We ran HSE06 on TiSi2-type RuAl2 (uniaxial [010] strain of +1.5%) and found that its calculated minimum direct band gap is 1.725 eV, its elastic strain energy is 2.941 meV per atom and its uniaxial stress (tension positive) is 4.537 GPa.
We ran HSE06 on GeO [I4/m] and found that its calculated minimum direct band gap is 2.549 eV.
When AlBP2 [R3m] (-1% uniaxial strain along [0001]) is calculated with HLE17, the calculated minimum direct band gap is 1.907 eV.
When Ba3B2Ti3O12 [P-62m] is calculated with DSH, the calculated minimum direct band gap is 5.579 eV.